formula & functional & remark & thermochemical threshold at 0 K [eV] \\
\hline
the gas-phase ion-pair formation e⁻ + MgClI → MgCl⁺ + I⁻ + e⁻ & PBE0-D3(BJ)//ωB97X-D3(BJ) & not checked against measurements & 8.18 \\